Computed values

Calculations on a defect pair of a vacancy on the C sublattice and a vacancy on the C sublattice in 4H-SiC (No. 186) (4H polytype, charge -1, spin 1/2, on the quasi-cubic site of C and the quasi-cubic site of C, about C1 symmetry, nucleus: C with 4 Si at 1.88 Å, 1.88 Å from the atom with the most spin) with hybrid DFT (HSE06) yield an A_iso(¹³C) of 18.9 MHz, a ¹³C anisotropic hyperfine parameter b (A∥ = a + 2b) of 3.06 MHz, an atomic spin population (Voronoi partitioning) of 0.033 electrons, a s-orbital spin population in the atom's PAW sphere of 0.003 electrons and an integrated p spin density inside the atomic PAW sphere of 0.013 electrons.